Computed values

With DFT-LDA, we obtain for the GeSi3C (11-20) surface (space group R-3m) (7.2 Å film) (remark: doubtful: it includes the strain energy of another functional's geometry) a surface energy σ of 1.27 J m-2. Calculations on the alpha-Mg2C3 (100) surface (10.5 Å film) with PBEsol+D3(BJ) (remark: doubtful: it includes the strain energy of another functional's geometry) yield a surface energy σ of 1.73 J m-2. With HSE, we obtain for the KGaH2 (001) surface (space group Cmcm) (18.0 Å film) (remark: doubtful: it includes the strain energy of another functional's geometry) a surface energy σ of 0.69 J m-2. With PET-OMat-S (machine-learned potential), we obtain for the Cd2SnS2Se (11-20) surface (space group P3m1) (5.9 Å film) a surface energy σ of 0.43 J m-2. Calculations on the Au6Ag2In (001) surface (space group C2/m) (8.2 Å film) with HSE (remark: doubtful: it includes the strain energy of another functional's geometry) yield a surface energy σ of 1.07 J m-2. Calculations on the Mo2Al (10-11) surface (space group P-3m1) (8.8 Å film) with PET-MAD-S 1.6 (machine-learned potential) yield a surface energy σ of 2.86 J m-2. Calculations on the TaSn2 (100) surface (space group Fddd) (8.4 Å film) with r2SCAN+D3(BJ)-ATM yield a surface energy σ of 1.63 J m-2. Calculations on the (10-10) surface of Hg2NbF6 (space group P-31m) (17.3 Å film) with BEEF-vdW (remark: doubtful: it includes the strain energy of another functional's geometry) yield a surface energy σ of 0.13 J m-2. With SevenNet-l3i5 (machine-learned potential), we obtain for the (10-10) surface of PdNiCu2 (space group R-3m) (6.0 Å film) a surface energy σ of 1.55 J m-2. Calculations on the (100) surface of IrB (space group P4/nmm) (4.3 Å film) with HSE (remark: doubtful: it includes the strain energy of another functional's geometry) yield a surface energy σ of 2.56 J m-2. Calculations on the WAu (110) surface (space group Pm-3m) (18.1 Å film) with MACE-MPA-0 (machine-learned potential) yield a surface energy σ of -0.66 J m-2. With DFT-LDA, we obtain for the Pt2CuIn4 (10-11) surface (space group R-3m) (11.0 Å film) (remark: doubtful: it includes the strain energy of another functional's geometry) a surface energy σ of 0.90 J m-2. With GGA-PBEsol, we obtain for the RhNi3 (111) surface (space group Pm-3m) (4.1 Å film) a surface energy σ of 2.18 J m-2. Calculations on the KTaO3 (11-20) surface (space group R-3) (5.4 Å film) with GGA-PBEsol yield a surface energy σ of 0.50 J m-2. Calculations on the (110) surface of inverse Heusler Fe2CoSi (space group F-43m) (3.9 Å film) with r²SCAN yield a surface energy σ of 2.24 J m-2. With rev-vdW-DF2, we obtain for the (100) surface of W3CrB4 (space group Imm2) (7.7 Å film) (remark: doubtful: it includes the strain energy of another functional's geometry) a surface energy σ of 4.08 J m-2. With HSE, we obtain for the HfTa4Nb5 (101) surface (space group P4/mmm) (12.9 Å film) (remark: doubtful: it includes the strain energy of another functional's geometry) a surface energy σ of 2.34 J m-2. With GGA-PBEsol, we obtain for the Hf3Zr6N (110) surface (space group Cmc2_1) (8.3 Å film) a surface energy σ of 1.89 J m-2. With HSE, we obtain for the (001) surface of CuIrS2 (space group C2/m) (12.2 Å film) a surface energy σ of 0.87 J m-2. With PET-OMat-S (machine-learned potential), we obtain for the (11-20) surface of Ni2CuAl4 (space group R3m) (5.5 Å film) a surface energy σ of 1.34 J m-2. Calculations on the BaSr2Ca4 (11-20) surface (space group P3m1) (8.0 Å film) with GGA-PBEsol yield a surface energy σ of 0.46 J m-2. Calculations on the La2YSc (11-20) surface (space group R3m) (5.3 Å film) with BEEF-vdW (remark: doubtful: it includes the strain energy of another functional's geometry) yield a surface energy σ of 0.98 J m-2. Calculations on the (010) surface of KAsF6 (space group C2/m) (11.5 Å film) with WC (remark: doubtful: it includes the strain energy of another functional's geometry) yield a surface energy σ of 0.05 J m-2. Calculations on the (10-11) surface of PtCu6 (space group R-3m) (6.9 Å film) with r²SCAN yield a surface energy σ of 1.72 J m-2.